Computed values

We ran r2SCAN on CaGaMg2 (1 0 0) (Cmcm, No. 63) (outermost layer CaGaMg2, subsurface CaGaMg2) and found that its surface energy γ is 0.93 J m⁻².
We ran HSE06 on O8SnTi3 (0 1 1) (Immm, No. 71) (outermost layer 2 O, subsurface TiSn, from the bulk band edges) and found that its E_vac − E_VBM is 8.71 eV.